r2SCAN meta-GGA predicts that an ordered Cd₀.₂Zn₀.₈S₀.₄Se₀.₆(100) slab (Imm2) (5.9 Å film) has an ionization energy of 5.93 eV. DFT-LDA gives a sheet of MgSnAt4 (C2/m) (2 layers) a cleavage energy of 0.13 J/m². DFT (PBEsol) predicts that a substitutional Al impurity at the Zn site (site 1 of 2) in Ca₂Zn₃ (Immm) (4.76% Al) has a density of states within about 0.4 eV of the Fermi level of 0.553 states/eV per atom. r2SCAN meta-GGA gives a substitutional Sb impurity at the Bi site in Au₄In₇Bi (P-43m) (1 in 4) a substitution energy of -0.09 eV. r2SCAN meta-GGA gives the (11-20) surface of Ge5SSe3Te (R3m) (7.9 Å film) an electron affinity of 4.01 eV. r²SCAN+D3(BJ)-ATM predicts that a substitutional Ga impurity at the Si site (site 2 of 2) in Ti₂Si₂MoC₅ (R3m) (1 in 8) has a substitution energy of 1.17 eV. r²SCAN+D3(BJ) predicts that In2Se2S3 (C2/m) (remark: doubtful: the cell and its end members may not have kept one structure) has an energy of mixing from In2Se5 and In2S5 in the C2/m structure of -7.185 meV/atom. HSE06 hybrid DFT gives the (100) surface of Ca2MgAsSb (Cmc21) (8.8 Å film) a mean distance to the nearest neighbour of 2.761 Å, a distance between the film's outermost nuclei of 6.788 Å and a shortest distance between two atoms of 2.567 Å. HSE06 hybrid DFT gives CsRb₂Au₃As₂ (R-3m) a calculated widest gap near the Fermi level of 1.769 eV and a calculated gap between filled and empty levels of 1.769 eV. r2SCAN meta-GGA gives the (110) surface of Sc4OsCl4 (C2/c) (15.9 Å film) an ionization energy of 3.54 eV. DFT-LDA gives the (110) surface of BaGa2Al4 (Cmmm) (8.6 Å film) (remark: doubtful) a density of states within about 0.2 eV of the Fermi level of 0.395 states/eV per atom. DFT-LDA predicts that a GaAl₂As₃(100) slab (Pmn2₁) (4.0 Å film) (remark: doubtful: it includes the strain energy of another functional's geometry) has a surface energy of 0.73 J/m².